DFT results

Compound & Symmetry & Case & measured & Method & Remark & Result \\
\hline
HfWZn4 & F-43m & neutral Hf-on-Zn antisite, 24-atom cell & - & WC & - & DOS within ~0.4 eV of EF 0.597 states/eV per atom \\
Ga2Hf2W & No. 127 & - & - & r²SCAN & - & DOS within ~0.2 eV of EF 0.465 states/eV per atom \\
HfO3Sr & No. 63 & - & HfO3Sr (cubic perovskite, Pm-3m): band gap 6.1 eV & DSH & - & calculated max. energy gap near EF 7.002 eV; calculated HOMO-LUMO gap 7.002 eV \\
L10 CoPt & No. 123 & Rh_{Pt} center, 1 out of 16 & - & r²SCAN & - & DOS within ~0.4 eV of EF 0.849 states/eV per atom; spin polarization near EF -63.68 %; M_tot per cell 38.72 Bohr magnetons; largest local spin magnetic moment μ_spin 2.121 Bohr magnetons \\
Hf2TiO6 & P42/mnm & (001) surface, 9.4 Å film & - & GGA-PBEsol & - & calculated band gap 2.98 eV \\
Cd6SSe2Te3 & No. 25 & Te_{Cd}^{×} center (site 1 of 4), pure-element reservoirs, 24-atom supercell & - & r²SCAN & - & defect formation energy 2.89 eV \\
Al3AsSb2 & No. 119 & Sb_{Al}^{×} center (next to 2 As and 2 Sb), pure-element reservoirs, 54-atom supercell & - & DFT-LDA & doubtful: it includes the strain energy of another functional's geometry & defect formation energy 1.70 eV \\
Cr2PdTe6 & P-31m & sheet, 1 layer & - & r²SCAN & doubtful: it includes the strain energy of another functional's geometry & formation energy per atom -0.31 eV atom⁻¹ \\
C8Cs & No. 191 & - & - & PET-OMat-S (machine-learned potential) & - & atomic volume 14.8 A^3/atom \\
PtSTe & No. 6 & P_{Te} center (site 1 of 4), 1 out of 8 & - & rVV10 & - & ΔE_sub 0.09 eV \\
C2HfNTi2 & No. 107 & (110)-oriented surface, 4.4 Å thick & - & HSE03+SOC & - & calculated band gap 0.00 eV \\
AgTi2 & No. 139 & (100)-oriented surface, 5.8 Å thick & - & r2SCAN+D3(BJ) & - & E_vac − EF 3.61 eV \\
Co6FePd & No. 156 & (11-20)-oriented surface, 6.3 Å thick & - & r²SCAN & - & E_vac − EF 4.43 eV \\
BeLiSb & No. 36 & Hg_{Li} center, 1 out of 8 & - & HLE16 & - & calculated max. energy gap near EF 0.607 eV; calculated HOMO-LUMO gap 0.000 eV \\
ZnGePAs & I212121 & - & - & HSE & - & formation energy per atom -0.25 eV atom⁻¹ \\
CdMgTe3Zn & No. 8 & - & - & mBEEF & - & calculated direct band gap 1.902 eV \\
Cr5CsS8 & No. 12 & v_{Cr}^{×} center (site 3 of 3), calculated in a cell of 28 atoms & - & r2SCAN+rVV10 & not the ground state & calculated max. energy gap near EF 0.684 eV; calculated HOMO-LUMO gap 0.000 eV \\
Ca2Ni12P7 & P-6 & Te substituting for P (9-fold site), 1 in 14 & - & HSE & - & DOS within ~0.4 eV of EF 0.359 states/eV per atom \\
C2LiLuO6 & No. 148 & Hg_{Li} center, 1 out of 4 & - & r2SCAN+D4 & - & M_tot per cell 1 Bohr magnetons; largest local spin magnetic moment μ_spin 0.357 Bohr magnetons \\
CuFe2Pd6 & No. 69 & - & - & GGA-PBEsol & - & magnetic moment 0.92 Bohr magnetons per atom \\
ordered ZrIn0.5Al0.5 & No. 119 & (100)-oriented surface, 10.4 Å thick & - & DFT-LDA & doubtful: it includes the strain energy of another functional's geometry & surface energy 1.82 J/m2 \\
Ba2BiPd4Sn3 & No. 21 & Sb_{Sn} center (5-fold site), 1 out of 9 & - & GGA-PBEsol & - & ΔE_sub -0.30 eV \\
EuFe2Si2 & No. 139 & (101)-oriented surface, 7.3 Å thick & - & HSE & - & calculated band gap 0.00 eV \\
TiNiSi-type AlPdY & - & (001)-oriented surface, 11.5 Å thick & - & MS1 & - & calculated band gap 0.00 eV \\